Computed values

Task: estimate the HSE06 result for Ge on Y's site next to interstitial O in cubic Y2O3 in Ia-3 (charge +2, spin 1/2, on the Y site with 6 O at a mean 2.28 Å, about C1 symmetry, nucleus: Y with 6 O at 2.20 to 2.46 Å, 2.35 Å from the atom with the most spin) (remark: the isotropic part lacks core polarization).
Answer: A_iso(⁸⁹Y) 4.99 MHz and ⁸⁹Y dipolar hyperfine coupling constant T (A∥ = A_iso + 2T) 0.20 MHz